DFT results

When HfAuIn in I4/mmm is calculated with r²SCAN, the mean Hf Bader volume is 16.4 Å3, the mean Au Bader volume is 24.2 Å3 and the mean In Bader volume is 24.0 Å3.
When UH12C8O6 in P-1, triclinic is calculated with r²SCAN+rVV10, the mean U Bader volume is 14.7 Å3, the mean H Bader volume is 6.1 Å3, the mean C Bader volume is 7.2 Å3 and the mean O Bader volume is 15.3 Å3.
We ran r²SCAN+rVV10 on C12H13N5O2 in P-1, triclinic and found that its mean C Bader volume is 8.7 Å3, its mean H Bader volume is 5.8 Å3, its mean O Bader volume is 15.0 Å3 and its mean N Bader volume is 14.6 Å3.
We ran r²SCAN on Sc2Cu2Sb in P4/mbm, tetragonal and found that its mean Sc Bader volume is 11.8 Å3, its mean Cu Bader volume is 19.0 Å3 and its mean Sb Bader volume is 28.9 Å3.
When Cs7SbH2Br2 in Imm2 is calculated with r²SCAN+rVV10, the mean Cs Bader volume is 44.0 Å3, the mean Sb Bader volume is 87.5 Å3, the mean H Bader volume is 22.0 Å3 and the mean Br Bader volume is 45.3 Å3.
When KCr2F12 in P-1, triclinic is calculated with r²SCAN+U+rVV10, the mean K Bader volume is 18.0 Å3, the mean Cr Bader volume is 5.5 Å3 and the mean F Bader volume is 13.4 Å3.
We ran r²SCAN+U on CoRuO4 in P2_1/c, monoclinic and found that its mean Co Bader volume is 7.7 Å3, its mean Ru Bader volume is 9.7 Å3 and its mean O Bader volume is 11.0 Å3.
We ran r²SCAN on Ta4MoAs4 in I4/m and found that its mean Ta Bader volume is 14.7 Å3, its mean Mo Bader volume is 15.9 Å3 and its mean As Bader volume is 22.4 Å3.